crystal & system & method & remark & result \\
\hline
an O dangling bond (backed by two Al) near the interface of amorphous Al2O3 on monolayer MoS2 & 1.3 Å into the amorphous Al2O3 from interface 1 & r2SCAN+rVV10 & one site in one model; a metastable level in HSE06; the defect moves or rebonds away from this site; includes a wider rearrangement of the stack; its depth differs with its charge; the same calculation in HSE06 missed its lab check & +1/0 transition energy above the valence-band top of single-layer MoS$_2$ 0.53 eV \\
reaction Rh(Me-amd)(CO)2* → Rh(Me-amd)(CO)* + CO* on Rh(111) precovered with 11.4 Al per nm² & 1.57 nm² cell, Me-amd: N,N'-dimethylacetamidinate & optB88-vdW//rev-vdW-DF2 & the same calculation in rev-vdW-DF2 missed its lab check on clean surfaces' barriers; the layer has a lower arrangement that the search missed; the barrier may be far too high, as the path may not begin at the reactant's lowest pose; the surface itself rearranges; the search may have missed a lower arrangement of the layer; only an estimate, as no saddle converged; it binds differently on the clean surface & transition-state energy relative to that on the clean surface, both referenced to the gas phase 0.08 eV \\